First-principles data

formula  space group  case  lab value  functional  remark  result
Ti4RhBi2  C2/c  neutral Ti vacancy, 28-atom cell, from the pure elements  -  PBEsol  -  defect formation energy 1.87 eV
MgLaY  -  (100)-oriented slab, ≈8 Å thick, Mg → Cd substitution at the outermost Mg sites  -  rVV10  -  E_vac − E_F 3.37 eV
RhGe4  P3121  (10-10) slab, film thickness 3.6 Å  -  HISS  doubtful: it includes the strain energy of another functional's geometry  surface energy per unit area 1.06 J/m^2
Zr3ZnIn2  P4/mmm  -  -  r2SCAN  -  electronic density of states near the Fermi level (within about 0.4 eV) 0.715 states/eV per atom
Co3PdFe  Cmcm  -  -  EAM (force field)  -  B_0 174 GPa
cinnabar-type cadmium(II) telluride  P3121  Mn(Cd), 1/12 substitution  -  PBEsol  -  calculated energy gap between occupied and unoccupied states 0.027 eV
LaAu3In4  P4/mmm  neutral In interstitial, 32-atom cell  -  HSE12  -  electronic density of states near the Fermi level (within about 0.4 eV) 0.281 states/eV per atom
Sc2Co3Ga  R-3m  neutral V(Ga), 24 atoms per supercell  -  HSE06  -  electronic density of states near the Fermi level (within about 0.4 eV) 0.457 states/eV per atom; electron spin polarization in an energy window around E_F 0.40 %; net magnetic moment of the simulation cell (spin only) 15.26 Bohr magnetons; maximum spin magnetic moment on a single atom 1.877 Bohr magnetons
BaYB12  Fm-3m  -  -  LDA  -  electronic density of states near the Fermi level (within about 0.4 eV) 0.073 states/eV per atom
PbGeI4  C2/m  -  -  rVV10  -  B_0 18 GPa
Ta2NiAl3  R-3m  In substituting for Al, 1 in 12  -  r2SCAN+SOC  -  electronic density of states near the Fermi level (within about 0.4 eV) 0.520 states/eV per atom
BaMnCoP2  -  (100)-oriented slab, around 8 Å in thickness  -  PBEsol  -  calculated VBM–CBM gap 0.00 eV
NaCeSe2  R-3m  -  -  PBEsol+SOC  -  maximum spin magnetic moment on a single atom 0.885 Bohr magnetons; largest absolute orbital contribution to an atom's magnetic moment 0.862 Bohr magnetons
Mg2Sc3MnS8  R-3m  neutral Sc vacancy, 28-atom cell  -  r2SCAN  -  electronic density of states near the Fermi level (within about 0.4 eV) 0.238 states/eV per atom; electron spin polarization in an energy window around E_F 66.63 %; net magnetic moment of the simulation cell (spin only) 5 Bohr magnetons; maximum spin magnetic moment on a single atom 3.283 Bohr magnetons
PtNi3Al6  P3m1  (11-20) surface, 4.1 Å film  -  EAM (force field)  -  surface energy per unit area 1.12 J/m^2
PtAu  Cmmm  (100) slab, film thickness 9.7 Å  bulk Au0.5Pt0.5 (alloy): band gap 0 eV (metallic, no gap)  PBEsol  -  calculated VBM–CBM gap 0.00 eV
Mg3PdAl3Ge2  P-62m  (10-10) slab, film thickness 17.5 Å  -  r2SCAN  -  average nearest-neighbour interatomic distance 2.624 Å; separation of the film's two opposite outermost atomic planes 16.09 Å; separation of the closest pair of atoms 2.528 Å
Mg3Nb2O8  C2/m  S(O) (next to 1 Nb), 1/16 substitution  -  PBEsol  -  lattice parameter a 10.49 Å; cell parameter along the b axis 6.087 Å; lattice parameter c 5.178 Å; average distance from the impurity site to its closest neighbour 2.398 Å; volume change per atom 0.458 %
MgScRhPd  F-43m  (110) slab, film thickness 6.7 Å  -  r2SCAN  -  calculated VBM–CBM gap 0.00 eV
ZrSn2S2Se4  -  As(Se) (site 4 of 4) in a sheet, 1/12 substitution  -  HSE06  -  calculated maximum gap around the Fermi energy 0.888 eV; calculated energy gap between occupied and unoccupied states 0.000 eV
RbAg3Se2  C2/m  -  -  HSE06  -  mean separation ⟨d⟩ between rubidium and its 20 closest neighbors 4.046 Å
RuCoNi2Si8  Fmmm  Zn(Ni), 1/4 substitution  -  r2SCAN-L  -  electronic density of states near the Fermi level (within about 0.4 eV) 0.247 states/eV per atom
La3CrAlS7  P63  -  -  r2SCAN  -  lattice parameter a 10.24 Å; lattice parameter c 6.057 Å
KSnFI2  P21/m  sheet, 1 layer  -  r2SCAN+D3(BJ)  -  ionization potential (IP) 5.73 eV